Computed values

Calculations on LiSc₂TaO₆ in R3, No. 146 ((0001) in-plane biaxial strain of +2.25%, no out-of-plane cell relaxation) with PBEsol yield a lowest ω_opt(Γ) (< 0 if imaginary) of 141.9 1/cm.

Calculations on Mg2Cd3S3Te2 in R3m with r2SCAN yield a lowest ω_opt(Γ) (< 0 if imaginary) of 25.43 1/cm.